{"compound": "pristine copper (111) substrate", "system": "surface Cu atom (bonded to 9 Cu, and to Ti of the adsorbate; level with the adsorbate-free surface's top heavy atom; Cu-Cu 2.48 to 2.56 Å, Cu-adsorbate Ti 3.09 Å; one of 2 alike) beside the adsorbed product of the step Ti(NMe2)3* → Ti(NMe2)2* + NMe2* (earlier: Ti(NMe2)4 dissociates at its bond to NMe2), adsorbate coverage of 1.14 per nm²", "method": "PBEsol ΔSCF on r²SCAN+rVV10 geometries", "remark": "its lab check passed, but had no case like this; the product may have lower forms", "BE(Cu 2p3/2) relative to the Fermi edge with single-line experimental calibration [eV]": 932.53, "Cu 2p3/2 CLS relative to the substrate component [eV]": -0.28}